Calculated properties

## chalcopyrite CGSe
LDA results
heat of formation: -0.46 eV/atom
measured: formation enthalpy -316.6 kJ/mol